Calculated properties

NaAgF4 (space group I4/mcm), neutral O interstitial, 24-atom cell / DD-PBE0 / computed gap between filled and empty levels 4.755 eV
monoclinic YSc4AlN6 (space group #6), substitutional Hf on the Sc site (HfSc) (site 4 of 4), 1-in-16 replacement / HLE16 / computed gap between filled and empty levels 0.000 eV
hexagonal NaBC (space group #194), substitutional Sr on the Na site (SrNa), with 12.5% strontium / hybrid DFT (HSE06) / computed gap between filled and empty levels 0.000 eV
monoclinic AsP3 (space group #8), substitutional Sn on the As site (SnAs), 1-in-12 replacement / HSE06+D3(BJ) / computed gap between filled and empty levels 0.000 eV